r2SCAN predicts that a neutral vacancy on the Mg sublattice in monoclinic Mg$_2$La$_3$In$_4$ [C2/m, monoclinic] (36 atoms/cell) has a D(E) averaged from about 0.4 eV below to about 0.4 eV above E$_F$ of 0.615 states/eV per atom.
PBEsol gives Fe substituting for W (12-fold site) in W [Pm-3n] (1 in 32) a D(E) averaged from about 0.4 eV below to about 0.4 eV above E$_F$ of 0.496 states/eV per atom, a DOS spin polarization near E$_F$ of 1.15 %, a total magnetic moment per cell of 1.677 μB and a highest spin moment of any atom of 1.560 μB.
r2SCAN gives orthorhombic Zr$_3$S [Cmcm, orthorhombic] a D(E) averaged from about 0.4 eV below to about 0.4 eV above E$_F$ of 0.641 states/eV per atom.
rev-vdW-DF2 predicts that a neutral native Ir interstitial in monoclinic Ir$_2$Cu$_3$Al$_5$ [C2/m, monoclinic] (30 atoms/cell) has a D(E) averaged from about 0.4 eV below to about 0.4 eV above E$_F$ of 0.327 states/eV per atom.
HSE06 predicts that a neutral C antisite on the Si site (site 3 of 4) in orthorhombic ZrMoSi$_4$C$_6$ [Pmm2, orthorhombic] (48 atoms/cell) has a D(E) averaged from about 0.4 eV below to about 0.4 eV above E$_F$ of 0.143 states/eV per atom.
PBEsol predicts that rhombohedral BaMoF$_6$ [R$\bar{3}$, rhombohedral] has a D(E) averaged from about 0.4 eV below to about 0.4 eV above E$_F$ of 0.519 states/eV per atom, a DOS spin polarization near E$_F$ of 100 % and a highest spin moment of any atom of 1.232 μB.
HSE06 predicts that Ir3Rh2 [I4/mmm] has a D(E) averaged from about 0.4 eV below to about 0.4 eV above E$_F$ of 0.824 states/eV per atom.
r2SCAN predicts that substitutional Ga on the Mo site in WC-type MoC (1-in-18 replacement) has a D(E) averaged from about 0.4 eV below to about 0.4 eV above E$_F$ of 0.282 states/eV per atom.
HSE06 predicts that substitutional Ir on the Ga site in MAX-phase V$_2$GaC (Ir doping level: 25%) has a D(E) averaged from about 0.4 eV below to about 0.4 eV above E$_F$ of 0.380 states/eV per atom.
PBEsol gives substitutional As on the P site in trigonal TaCo$_2$P$_2$ [P$\bar{3}$m1, trigonal] (1-in-12 replacement) a D(E) averaged from about 0.4 eV below to about 0.4 eV above E$_F$ of 0.579 states/eV per atom.
AM05 gives rhombohedral Hf$_2$Ta$_3$Nb$_2$C$_7$ [R$\bar{3}$m, rhombohedral] a D(E) averaged from about 0.4 eV below to about 0.4 eV above E$_F$ of 0.293 states/eV per atom.
HSE06 predicts that a neutral Zr interstitial in Mg3Hf3Zr [P63/m] (28-atom cell) has a D(E) averaged from about 0.4 eV below to about 0.4 eV above E$_F$ of 0.551 states/eV per atom.
HSEsol gives a neutral Nb-on-Ti antisite in TiNbMoGa [P4mm] (32-atom cell) a D(E) averaged from about 0.4 eV below to about 0.4 eV above E$_F$ of 0.344 states/eV per atom.
SOGGA11 gives Ta2WMo3N4 [P4mm] a D(E) averaged from about 0.4 eV below to about 0.4 eV above E$_F$ of 0.302 states/eV per atom.
r2SCAN gives a neutral vacancy on the Nb sublattice in hexagonal NbMoSe$_2$Te$_2$ [P$\bar{6}$m2, hexagonal] (24 atoms/cell) a D(E) averaged from about 0.4 eV below to about 0.4 eV above E$_F$ of 0.496 states/eV per atom.
OFR2 gives monoclinic Sn$_3$Se$_4$ [C2/m, monoclinic] a D(E) averaged from about 0.4 eV below to about 0.4 eV above E$_F$ of 0.500 states/eV per atom.
r2SCAN predicts that C substituting for P (next to 3 Al and 1 Ga) in Ga5Al3N6P2 [Cm] (1 in 4) has a D(E) averaged from about 0.4 eV below to about 0.4 eV above E$_F$ of 0.058 states/eV per atom.
r2SCAN gives hexagonal Pt$_2$Sn$_3$ [P6$_3$/mmc, hexagonal] a D(E) averaged from about 0.4 eV below to about 0.4 eV above E$_F$ of 0.309 states/eV per atom.
HSE03 predicts that monoclinic HfPt$_2$NiSi$_4$ [Pm, monoclinic] has a D(E) averaged from about 0.4 eV below to about 0.4 eV above E$_F$ of 0.273 states/eV per atom.
r²SCAN+rVV10 gives substitutional Cu on the Pd site in tetragonal Pd$_4$NiAlP [P4/mmm, tetragonal] (1-in-16 replacement) a D(E) averaged from about 0.4 eV below to about 0.4 eV above E$_F$ of 0.263 states/eV per atom.
optPBE-vdW predicts that substitutional As on the Si site in tetragonal ZrPd$_2$Si$_2$ [I4/mmm, tetragonal] (1-in-10 replacement) has a D(E) averaged from about 0.4 eV below to about 0.4 eV above E$_F$ of 0.501 states/eV per atom.
HSE06 predicts that substitutional Be on the As site in cubic Cu$_3$AsS$_4$ [P$\bar{4}$3m, cubic] (1-in-4 replacement) has a D(E) averaged from about 0.4 eV below to about 0.4 eV above E$_F$ of 0.368 states/eV per atom.
HSE12s gives Mn substituting for Ni (site 2 of 2) in PtNi2CuAl4 [Pmmm] (1 in 8) a D(E) averaged from about 0.4 eV below to about 0.4 eV above E$_F$ of 0.231 states/eV per atom.
TM gives a neutral vacancy on the vanadium sublattice in rhombohedral V$_2$Mo$_2$Al$_3$ [R$\bar{3}$m, rhombohedral] (28 atoms/cell) a D(E) averaged from about 0.4 eV below to about 0.4 eV above E$_F$ of 0.598 states/eV per atom.